DFT results

PBEsol run on trigonal YScAlN3 in P3m1, no. 156 (remark: doubtful: the gap is so narrow that the bands may be inverted) finished: effective mass of electrons = 0.27 m_0